Computed values

We ran HSE06 on r2SCAN geometries on BP:Be (F-43m, [Be] = 2.7×10²¹ cm⁻³, 6.25% of the B sublattice) (neutral dopants in a periodic supercell, undoped r2SCAN lattice parameters, without SOC) (remark: this method missed its lab check) and found that its optical effective mass of the holes is 0.440 m_e and its unscreened plasma energy is 2.90 eV. When BAs (F-43m) with Mg on 6.25% of the B sites (2.3×10²¹ cm⁻³) (periodic array of neutral dopants, at the undoped r2SCAN lattice, no spin-orbit coupling) is calculated with r2SCAN (remark: the same calculation in HSE06 missed its lab check; the mass is rough, as the band is strongly mixed), the optical effective mass of the holes is 0.434 m_e and the unscreened plasma energy is 2.69 eV. We ran LAK on r2SCAN geometries on AlAs (F-43m) with Be replacing 3.12% of the Al atoms (6.8×10²⁰ cm⁻³) (neutral dopants in a periodic supercell, undoped r2SCAN lattice parameters, without SOC) (remark: the same calculation in HSE06 missed its lab check) and found that its optical effective mass of the holes is 0.569 m_e and its unscreened plasma energy is 1.29 eV. When AlP:Mg (F-43m, [Mg] = 1.5×10²¹ cm⁻³, 6.25% of the Al sublattice) (neutral dopants in a periodic supercell, undoped r2SCAN lattice parameters, without SOC) is calculated with r2SCAN (remark: the same calculation in HSE06 missed its lab check), the optical effective mass of the holes is 0.735 m_e and the unscreened plasma energy is 1.69 eV. When InAlP2 (P-4m2) with 3.12% of the P sites occupied by C (6.8×10²⁰ cm⁻³) (ordered alloy phase, periodic dopants in the neutral charge state, undoped r2SCAN lattice vectors, spin-orbit effects omitted) is calculated with r2SCAN (remark: the same calculation in HSE06 missed its lab check), the optical effective mass of the holes is 0.683 m_e and the unscreened plasma energy is 1.17 eV.